DFT results

Se_P in zinc-blende indium phosphide (defect charge of +1) was studied in HSE06, where its distance from Se to In (the 4 nearest In) equals 2.73 Å and its stretching force constant between Se and In (the 4 nearest In) equals 3.0 eV/Å².

Se on As's site in zinc-blende InAs in F-43m (charge +1) was studied in r2SCAN, where its distance from Se to In (the 4 nearest In) equals 2.77 Å.